crystal & case & method & remark & final-state (screening) part of the Al 2p3/2 shift (relative to the substrate's own line) [eV] \\
\hline
AlN(0001) surface with three F atoms per four surface Al atoms & surface Al atom (bonded to 3 N and F; 1.8 Å below the adsorbate-free surface's top heavy atom; one of 2 alike) beside intact adsorbed EtOH, coverage 1.00 × 10¹⁴ cm⁻² & r²SCAN ΔSCF on r²SCAN+rVV10 geometries & its lab check passed, but had no case like this; the slab has an unscreened polarization field; a bond of the surface opens & 0.27 \\